Relaxed structures from a DFT study of Al(CH3CH(CH2)CH3)2(acac) adsorbed on Al-terminated NiAl(100)

They can include metastable forms and reference structures, such as a clean host or a free molecule. Learned potentials proposed many of the starting structures, and made any amorphous part.

A slab (Al73C13H25Ni54O2), relaxed in rev-vdW-DF2 with the first 72 atoms held:
167
Lattice="12.2214 0 0 0 12.2214 0 0 0 30" pbc="T T F"
Al 2.037 0 6
Al 6.111 0 6
Al 10.184 0 6
Al 0 2.037 6
Al 4.074 2.037 6
Al 8.148 2.037 6
Al 2.037 4.074 6
Al 6.111 4.074 6
Al 10.184 4.074 6
Al 0 6.111 6
Al 4.074 6.111 6
Al 8.148 6.111 6
Al 2.037 8.148 6
Al 6.111 8.148 6
Al 10.184 8.148 6
Al 0 10.184 6
Al 4.074 10.184 6
Al 8.148 10.184 6
Ni 0 0 7.44
Ni 4.074 0 7.44
Ni 8.148 0 7.44
Ni 2.037 2.037 7.44
Ni 6.111 2.037 7.44
Ni 10.184 2.037 7.44
Ni 0 4.074 7.44
Ni 4.074 4.074 7.44
Ni 8.148 4.074 7.44
Ni 2.037 6.111 7.44
Ni 6.111 6.111 7.44
Ni 10.184 6.111 7.44
Ni 0 8.148 7.44
Ni 4.074 8.148 7.44
Ni 8.148 8.148 7.44
Ni 2.037 10.184 7.44
Ni 6.111 10.184 7.44
Ni 10.184 10.184 7.44
Al 2.037 0 8.881
Al 6.111 0 8.881
Al 10.184 0 8.881
Al 0 2.037 8.881
Al 4.074 2.037 8.881
Al 8.148 2.037 8.881
Al 2.037 4.074 8.881
Al 6.111 4.074 8.881
Al 10.184 4.074 8.881
Al 0 6.111 8.881
Al 4.074 6.111 8.881
Al 8.148 6.111 8.881
Al 2.037 8.148 8.881
Al 6.111 8.148 8.881
Al 10.184 8.148 8.881
Al 0 10.184 8.881
Al 4.074 10.184 8.881
Al 8.148 10.184 8.881
Ni 0 0 10.321
Ni 4.074 0 10.321
Ni 8.148 0 10.321
Ni 2.037 2.037 10.321
Ni 6.111 2.037 10.321
Ni 10.184 2.037 10.321
Ni 0 4.074 10.321
Ni 4.074 4.074 10.321
Ni 8.148 4.074 10.321
Ni 2.037 6.111 10.321
Ni 6.111 6.111 10.321
Ni 10.184 6.111 10.321
Ni 0 8.148 10.321
Ni 4.074 8.148 10.321
Ni 8.148 8.148 10.321
Ni 2.037 10.184 10.321
Ni 6.111 10.184 10.321
Ni 10.184 10.184 10.321
Al 2.031 0.006 11.764
Al 6.136 0.011 11.792
Al 0.007 2.022 11.775
Al 4.08 2.044 11.788
Al 8.133 2.036 11.789
Al 2.021 4.065 11.784
Al 6.106 4.06 11.771
Al 10.172 4.079 11.772
Al 4.058 6.118 11.753
Al 8.154 6.117 11.766
Al 12.215 6.09 11.78
Al 2.048 8.136 11.751
Al 6.112 8.167 11.761
Al 10.189 8.153 11.788
Al 4.093 10.181 11.763
Al 8.157 10.21 11.784
Al 12.212 10.181 11.773
Al 10.18 12.207 11.793
Ni 6.076 6.123 13.128
Ni 4.076 0.005 13.186
Ni 10.172 2.028 13.225
Ni 4.052 4.095 13.216
Ni 2.051 6.129 13.226
Ni 0.034 8.12 13.192
Ni 8.163 8.172 13.239
Ni 2.059 10.152 13.157
Ni 2.047 2.026 13.322
Ni 12.183 4.031 13.275
Ni 8.115 4.087 13.283
Ni 10.172 6.111 13.3
Ni 4.066 8.149 13.273
Ni 6.098 10.17 13.286
Ni 0.002 12.179 13.293
Ni 8.193 0.076 13.411
Ni 6.129 2.075 13.362
Ni 10.223 10.194 13.358
Al 12.216 2.01 14.61
Al 2.023 4.104 14.632
Al 10.166 4.076 14.609
Al 6.059 4.168 14.628
Al 0.026 6.1 14.631
Al 4.078 6.11 14.633
Al 8.079 6.15 14.583
Al 2.034 8.149 14.637
Al 6.109 8.107 14.598
Al 10.229 8.128 14.648
Al 0.08 10.12 14.631
Al 4.055 10.2 14.632
Al 8.144 10.19 14.561
Al 2.076 12.155 14.58
Al 6.073 12.217 14.591
Al 10.245 0.011 14.699
Al 4.071 2.051 14.653
Al 8.158 2.119 14.704
O 10.467 0.472 16.529
O 8.621 2.372 16.528
C 9.697 3.366 16.645
C 11.486 1.513 16.666
H 8.121 10.018 16.676
C 10.989 2.821 16.905
H 6.724 11.99 16.998
H 0.854 0.107 17.088
H 8.336 4.985 17.099
H 11.731 3.541 17.27
C 0.43 1.034 17.507
H 1.227 1.792 17.542
C 9.257 4.535 17.504
H 10.036 5.313 17.533
H 5.803 9.656 17.572
Al 9.006 0.911 17.65
C 7.878 10.313 17.743
C 7.53 11.805 17.742
H 6.933 8.363 18.062
H 10.026 10.503 18.141
C 6.703 9.436 18.169
H 0.1 0.82 18.538
H 9.046 4.201 18.533
H 9.353 8.902 18.519
C 9.14 9.983 18.541
H 7.043 12.033 18.712
H 6.458 9.629 19.227
H 6.994 2.27 19.296
C 9.659 1.431 19.455
H 10.174 2.411 19.477
H 9.014 10.281 19.596
H 10.44 0.697 19.733
C 7.463 2.428 20.281
H 7.857 3.457 20.298
H 8.125 0.412 20.585
C 8.582 1.42 20.561
H 6.669 2.368 21.041
C 9.191 1.675 21.943
H 9.661 2.672 21.977
H 9.968 0.933 22.177
H 8.429 1.635 22.738

A slab (Al73C13H25Ni54O2), relaxed in rev-vdW-DF2 with the first 72 atoms held:
167
Lattice="12.2214 0 0 0 12.2214 0 0 0 30" pbc="T T F"
Al 2.037 0 6
Al 6.111 0 6
Al 10.184 0 6
Al 0 2.037 6
Al 4.074 2.037 6
Al 8.148 2.037 6
Al 2.037 4.074 6
Al 6.111 4.074 6
Al 10.184 4.074 6
Al 0 6.111 6
Al 4.074 6.111 6
Al 8.148 6.111 6
Al 2.037 8.148 6
Al 6.111 8.148 6
Al 10.184 8.148 6
Al 0 10.184 6
Al 4.074 10.184 6
Al 8.148 10.184 6
Ni 0 0 7.44
Ni 4.074 0 7.44
Ni 8.148 0 7.44
Ni 2.037 2.037 7.44
Ni 6.111 2.037 7.44
Ni 10.184 2.037 7.44
Ni 0 4.074 7.44
Ni 4.074 4.074 7.44
Ni 8.148 4.074 7.44
Ni 2.037 6.111 7.44
Ni 6.111 6.111 7.44
Ni 10.184 6.111 7.44
Ni 0 8.148 7.44
Ni 4.074 8.148 7.44
Ni 8.148 8.148 7.44
Ni 2.037 10.184 7.44
Ni 6.111 10.184 7.44
Ni 10.184 10.184 7.44
Al 2.037 0 8.881
Al 6.111 0 8.881
Al 10.184 0 8.881
Al 0 2.037 8.881
Al 4.074 2.037 8.881
Al 8.148 2.037 8.881
Al 2.037 4.074 8.881
Al 6.111 4.074 8.881
Al 10.184 4.074 8.881
Al 0 6.111 8.881
Al 4.074 6.111 8.881
Al 8.148 6.111 8.881
Al 2.037 8.148 8.881
Al 6.111 8.148 8.881
Al 10.184 8.148 8.881
Al 0 10.184 8.881
Al 4.074 10.184 8.881
Al 8.148 10.184 8.881
Ni 0 0 10.321
Ni 4.074 0 10.321
Ni 8.148 0 10.321
Ni 2.037 2.037 10.321
Ni 6.111 2.037 10.321
Ni 10.184 2.037 10.321
Ni 0 4.074 10.321
Ni 4.074 4.074 10.321
Ni 8.148 4.074 10.321
Ni 2.037 6.111 10.321
Ni 6.111 6.111 10.321
Ni 10.184 6.111 10.321
Ni 0 8.148 10.321
Ni 4.074 8.148 10.321
Ni 8.148 8.148 10.321
Ni 2.037 10.184 10.321
Ni 6.111 10.184 10.321
Ni 10.184 10.184 10.321
Al 2.031 0.006 11.764
Al 6.136 0.011 11.792
Al 0.007 2.022 11.775
Al 4.079 2.044 11.788
Al 8.133 2.036 11.789
Al 2.021 4.065 11.784
Al 6.106 4.06 11.771
Al 10.172 4.079 11.772
Al 4.058 6.118 11.753
Al 8.154 6.117 11.766
Al 12.215 6.09 11.78
Al 2.048 8.136 11.751
Al 6.112 8.167 11.761
Al 10.189 8.153 11.788
Al 4.093 10.181 11.763
Al 8.157 10.21 11.784
Al 12.212 10.181 11.773
Al 10.179 12.208 11.793
Ni 6.076 6.123 13.127
Ni 4.075 0.005 13.186
Ni 10.171 2.028 13.225
Ni 4.052 4.095 13.216
Ni 2.051 6.129 13.226
Ni 0.033 8.12 13.193
Ni 8.163 8.172 13.238
Ni 2.059 10.153 13.157
Ni 2.046 2.026 13.322
Ni 12.183 4.031 13.274
Ni 8.115 4.088 13.283
Ni 10.172 6.112 13.3
Ni 4.066 8.149 13.274
Ni 6.098 10.169 13.287
Ni 0.001 12.179 13.294
Ni 8.193 0.076 13.411
Ni 6.129 2.076 13.362
Ni 10.223 10.194 13.358
Al 12.215 2.01 14.61
Al 2.023 4.104 14.632
Al 10.166 4.077 14.609
Al 6.059 4.169 14.628
Al 0.026 6.1 14.631
Al 4.079 6.11 14.634
Al 8.078 6.151 14.583
Al 2.034 8.149 14.637
Al 6.109 8.107 14.598
Al 10.227 8.129 14.648
Al 0.08 10.12 14.632
Al 4.054 10.2 14.631
Al 8.144 10.19 14.562
Al 2.075 12.156 14.58
Al 6.073 12.218 14.59
Al 10.243 0.012 14.7
Al 4.071 2.051 14.653
Al 8.158 2.12 14.703
O 10.463 0.473 16.53
O 8.621 2.376 16.527
C 9.698 3.369 16.643
C 11.484 1.512 16.668
H 8.092 10.027 16.681
C 10.99 2.821 16.905
H 6.715 12.013 16.99
H 0.85 0.103 17.087
H 8.34 4.99 17.1
H 11.734 3.539 17.27
C 0.428 1.03 17.507
H 1.226 1.787 17.54
C 9.261 4.537 17.503
H 10.041 5.314 17.533
Al 9.002 0.916 17.65
H 5.768 9.691 17.57
C 7.848 10.327 17.747
C 7.515 11.823 17.74
H 6.882 8.388 18.068
C 6.663 9.463 18.171
H 9.996 10.498 18.153
H 0.099 0.818 18.538
H 9.05 4.204 18.533
H 9.306 8.905 18.533
C 9.104 9.988 18.552
H 7.024 12.059 18.706
H 6.415 9.662 19.227
H 7.005 2.3 19.31
C 9.66 1.429 19.454
H 10.182 2.405 19.478
H 8.977 10.29 19.605
H 10.437 0.688 19.728
C 7.479 2.444 20.296
H 7.886 3.469 20.319
H 8.118 0.419 20.582
C 8.587 1.422 20.564
H 6.687 2.388 21.058
C 9.204 1.659 21.946
H 9.686 2.65 21.985
H 9.973 0.905 22.172
H 8.444 1.622 22.743

A slab (Al73C13H25Ni54O2), relaxed in rev-vdW-DF2 with the first 72 atoms held:
167
Lattice="12.2214 0 0 0 12.2214 0 0 0 30" pbc="T T F"
Al 2.037 0 6
Al 6.111 0 6
Al 10.184 0 6
Al 0 2.037 6
Al 4.074 2.037 6
Al 8.148 2.037 6
Al 2.037 4.074 6
Al 6.111 4.074 6
Al 10.184 4.074 6
Al 0 6.111 6
Al 4.074 6.111 6
Al 8.148 6.111 6
Al 2.037 8.148 6
Al 6.111 8.148 6
Al 10.184 8.148 6
Al 0 10.184 6
Al 4.074 10.184 6
Al 8.148 10.184 6
Ni 0 0 7.44
Ni 4.074 0 7.44
Ni 8.148 0 7.44
Ni 2.037 2.037 7.44
Ni 6.111 2.037 7.44
Ni 10.184 2.037 7.44
Ni 0 4.074 7.44
Ni 4.074 4.074 7.44
Ni 8.148 4.074 7.44
Ni 2.037 6.111 7.44
Ni 6.111 6.111 7.44
Ni 10.184 6.111 7.44
Ni 0 8.148 7.44
Ni 4.074 8.148 7.44
Ni 8.148 8.148 7.44
Ni 2.037 10.184 7.44
Ni 6.111 10.184 7.44
Ni 10.184 10.184 7.44
Al 2.037 0 8.881
Al 6.111 0 8.881
Al 10.184 0 8.881
Al 0 2.037 8.881
Al 4.074 2.037 8.881
Al 8.148 2.037 8.881
Al 2.037 4.074 8.881
Al 6.111 4.074 8.881
Al 10.184 4.074 8.881
Al 0 6.111 8.881
Al 4.074 6.111 8.881
Al 8.148 6.111 8.881
Al 2.037 8.148 8.881
Al 6.111 8.148 8.881
Al 10.184 8.148 8.881
Al 0 10.184 8.881
Al 4.074 10.184 8.881
Al 8.148 10.184 8.881
Ni 0 0 10.321
Ni 4.074 0 10.321
Ni 8.148 0 10.321
Ni 2.037 2.037 10.321
Ni 6.111 2.037 10.321
Ni 10.184 2.037 10.321
Ni 0 4.074 10.321
Ni 4.074 4.074 10.321
Ni 8.148 4.074 10.321
Ni 2.037 6.111 10.321
Ni 6.111 6.111 10.321
Ni 10.184 6.111 10.321
Ni 0 8.148 10.321
Ni 4.074 8.148 10.321
Ni 8.148 8.148 10.321
Ni 2.037 10.184 10.321
Ni 6.111 10.184 10.321
Ni 10.184 10.184 10.321
Al 2.021 0.001 11.765
Al 10.173 0.024 11.79
Al 4.074 2.042 11.771
Al 8.149 2.024 11.786
Al 12.202 2.05 11.777
Al 2.031 4.078 11.792
Al 6.103 4.059 11.77
Al 10.199 4.072 11.786
Al 0.005 6.104 11.777
Al 4.091 6.101 11.783
Al 8.156 6.117 11.777
Al 6.12 8.129 11.78
Al 10.182 8.146 11.764
Al 2.048 8.157 11.752
Al 0.004 10.203 11.761
Al 4.066 10.172 11.755
Al 8.141 10.186 11.781
Al 6.114 12.218 11.771
Ni 2.024 2.047 13.241
Ni 8.158 4.061 13.22
Ni 2.062 6.144 13.207
Ni 0.039 8.182 13.169
Ni 4.063 8.157 13.217
Ni 6.091 10.154 13.207
Ni 10.181 10.188 13.186
Ni 4.049 12.185 13.158
Ni 8.107 0.005 13.315
Ni 6.116 1.998 13.311
Ni 4.074 4.063 13.31
Ni 6.144 6.072 13.28
Ni 10.205 6.123 13.265
Ni 8.162 8.156 13.316
Ni 2.035 10.18 13.269
Ni 0.004 12.216 13.26
Ni 10.138 2.088 13.393
Ni 12.203 4.104 13.369
Al 0.008 2.018 14.558
Al 4.04 1.972 14.581
Al 6.13 4.048 14.595
Al 2.049 4.116 14.648
Al 4.086 6.136 14.644
Al 8.165 6.121 14.628
Al 0.043 6.195 14.622
Al 2.043 8.149 14.634
Al 6.082 8.138 14.629
Al 10.252 8.183 14.588
Al 4.075 10.18 14.633
Al 8.139 10.183 14.647
Al 12.204 10.186 14.635
Al 2.054 12.215 14.621
Al 6.033 12.152 14.62
Al 10.176 12.182 14.601
Al 8.111 2.021 14.692
Al 10.157 4.162 14.681
O 7.95 2.428 16.547
O 9.675 4.431 16.501
H 11.739 2.381 16.57
C 8.55 5.388 16.603
C 6.914 3.404 16.76
C 7.287 4.74 16.901
H 5.389 1.905 17.077
H 9.837 7.017 17.217
H 6.5 5.409 17.267
H 11.137 0.905 17.355
C 11.226 1.998 17.495
C 5.718 2.866 17.503
H 4.876 3.574 17.462
H 1.798 1.716 17.646
Al 9.467 2.939 17.603
C 8.932 6.498 17.571
H 8.123 7.242 17.649
H 0.799 4.121 17.76
H 1.025 0.406 18.567
C 1.248 1.484 18.575
H 5.976 2.694 18.561
H 9.139 6.095 18.578
C 12.187 2.319 18.659
C 0.3 3.814 18.695
H 11.621 4.441 18.806
H 7.444 1.467 19.408
H 1.919 1.69 19.424
C 8.76 3.197 19.438
H 9.75 0.538 19.466
H 7.988 3.989 19.452
H 0.976 4.051 19.531
H 11.677 2.058 19.603
C 8.172 1.928 20.102
H 9.57 3.583 20.089
C 9.24 0.868 20.385
H 8.795 12.198 20.853
H 10.005 1.261 21.074
H 6.612 2.998 21.201
C 7.421 2.275 21.392
H 6.977 1.381 21.858
H 8.108 2.733 22.122

A slab (Al73C13H25Ni54O2), relaxed in rev-vdW-DF2 with the first 72 atoms held:
167
Lattice="12.2214 0 0 0 12.2214 0 0 0 30" pbc="T T F"
Al 2.037 0 6
Al 6.111 0 6
Al 10.184 0 6
Al 0 2.037 6
Al 4.074 2.037 6
Al 8.148 2.037 6
Al 2.037 4.074 6
Al 6.111 4.074 6
Al 10.184 4.074 6
Al 0 6.111 6
Al 4.074 6.111 6
Al 8.148 6.111 6
Al 2.037 8.148 6
Al 6.111 8.148 6
Al 10.184 8.148 6
Al 0 10.184 6
Al 4.074 10.184 6
Al 8.148 10.184 6
Ni 0 0 7.44
Ni 4.074 0 7.44
Ni 8.148 0 7.44
Ni 2.037 2.037 7.44
Ni 6.111 2.037 7.44
Ni 10.184 2.037 7.44
Ni 0 4.074 7.44
Ni 4.074 4.074 7.44
Ni 8.148 4.074 7.44
Ni 2.037 6.111 7.44
Ni 6.111 6.111 7.44
Ni 10.184 6.111 7.44
Ni 0 8.148 7.44
Ni 4.074 8.148 7.44
Ni 8.148 8.148 7.44
Ni 2.037 10.184 7.44
Ni 6.111 10.184 7.44
Ni 10.184 10.184 7.44
Al 2.037 0 8.881
Al 6.111 0 8.881
Al 10.184 0 8.881
Al 0 2.037 8.881
Al 4.074 2.037 8.881
Al 8.148 2.037 8.881
Al 2.037 4.074 8.881
Al 6.111 4.074 8.881
Al 10.184 4.074 8.881
Al 0 6.111 8.881
Al 4.074 6.111 8.881
Al 8.148 6.111 8.881
Al 2.037 8.148 8.881
Al 6.111 8.148 8.881
Al 10.184 8.148 8.881
Al 0 10.184 8.881
Al 4.074 10.184 8.881
Al 8.148 10.184 8.881
Ni 0 0 10.321
Ni 4.074 0 10.321
Ni 8.148 0 10.321
Ni 2.037 2.037 10.321
Ni 6.111 2.037 10.321
Ni 10.184 2.037 10.321
Ni 0 4.074 10.321
Ni 4.074 4.074 10.321
Ni 8.148 4.074 10.321
Ni 2.037 6.111 10.321
Ni 6.111 6.111 10.321
Ni 10.184 6.111 10.321
Ni 0 8.148 10.321
Ni 4.074 8.148 10.321
Ni 8.148 8.148 10.321
Ni 2.037 10.184 10.321
Ni 6.111 10.184 10.321
Ni 10.184 10.184 10.321
Al 10.171 0.008 11.755
Al 4.079 2.041 11.793
Al 8.156 2.025 11.753
Al 0 2.054 11.763
Al 2.05 4.094 11.779
Al 6.105 4.068 11.775
Al 10.205 4.069 11.762
Al 0.025 6.122 11.787
Al 4.071 6.097 11.787
Al 8.144 6.114 11.761
Al 2.023 8.145 11.788
Al 6.117 8.137 11.776
Al 10.188 8.156 11.782
Al 4.059 10.193 11.774
Al 8.129 10.175 11.781
Al 12.218 10.18 11.771
Al 2.043 12.219 11.77
Al 6.099 12.204 11.784
Ni 8.156 0.011 13.216
Ni 12.186 0.023 13.153
Ni 2.047 2.046 13.226
Ni 6.139 2.012 13.211
Ni 8.181 4.036 13.164
Ni 10.184 6.117 13.176
Ni 4.06 8.138 13.222
Ni 10.158 10.206 13.212
Ni 4.06 0.003 13.322
Ni 10.178 2.039 13.273
Ni -0.001 4.07 13.272
Ni 6.122 6.082 13.27
Ni 8.157 8.133 13.317
Ni 0.009 8.193 13.329
Ni 6.069 10.149 13.28
Ni 1.998 10.179 13.307
Ni 4.114 4.09 13.36
Ni 2.086 6.158 13.398
Al 1.967 0.035 14.585
Al 10.179 0 14.633
Al 8.148 2.032 14.635
Al 12.22 2.017 14.61
Al 6.198 4.026 14.625
Al 2.032 4.059 14.561
Al 10.182 4.094 14.633
Al 8.186 6.042 14.583
Al 12.177 6.119 14.584
Al 6.116 8.127 14.618
Al 10.182 8.157 14.649
Al 4.046 10.167 14.606
Al 8.136 10.213 14.629
Al 12.158 10.267 14.626
Al 6.137 12.208 14.642
Al 4.107 2.031 14.66
Al 4.157 6.132 14.685
Al 2.031 8.188 14.7
O 4.43 6.596 16.507
O 2.465 8.366 16.546
C 5.4 7.706 16.615
H 2.246 4.633 16.67
C 3.464 9.4 16.723
C 4.79 8.978 16.909
H 0.781 5.526 17.116
H 7.04 6.395 17.145
H 2.004 10.959 17.059
H 5.479 9.748 17.275
C 1.792 5.259 17.486
C 6.546 7.302 17.529
C 2.938 10.579 17.503
H 3.672 11.399 17.527
H 1.057 2.545 17.63
Al 2.958 6.873 17.631
H 7.3 8.103 17.583
H 11.917 3.559 18.161
H 3.477 3.203 18.297
C 0.689 3.185 18.452
H 6.184 7.088 18.549
H 2.714 10.274 18.54
C 1.667 4.336 18.711
C 3.038 3.789 19.123
H 0.643 7.621 19.091
H 0.57 2.549 19.344
H 3.747 4.594 19.373
C 3.441 7.52 19.447
H 3.826 8.557 19.403
H 1.262 4.933 19.549
H 4.298 6.926 19.818
H 1.165 9.173 19.782
H 2.959 3.128 19.999
C 1.019 8.104 20.009
C 2.32 7.466 20.508
H 2.107 6.404 20.725
H 0.222 8.035 20.766
H 2.975 9.189 21.667
C 2.764 8.118 21.821
H 3.682 7.649 22.205
H 1.988 8.036 22.599
